When a thin film exposing the (100) face of Rb2NaMnF6 (approx. thickness 12 Å, Br instead of the outermost F) is calculated with HSE12 (remark: doubtful: the k-mesh, or the interpolation on it, may be too coarse), the magnetic moment is 0.4 μB per atom.
When CoAl2TeO8 (space group Cmmm, #65) is calculated with GGA-PBEsol, the magnetic moment is 0.1 μB per atom.
When hcp nickel is calculated with PBEsol+SOC, the magnetic moment is 0.6 μB per atom. In the lab, Ni (Fm-3m) shows a saturation moment per atom of 0.6 μB (bulk).
When Mn2SnF6 (space group P-31m, #162) is calculated with HISS, the magnetic moment is 1.1 μB per atom.